r2SCAN+rVV10 predicts that a reconstructed hydroxylated tetragonal SrTiO3(001), SrO-terminated, with OH bridging two Sr and lattice OH, after replacing 1.7 OH per nm² by Cl (A = 1.21 nm² per surface cell) (remark: from a provisional projection) has an average ICOHP of the Cl-Sr bonds for added Cl coordinated to 2 Sr of -0.98 eV and an ICOBI bond index of the Cl–Sr bonds, averaged over added Cl with Sr coordination number 2 of 0.15.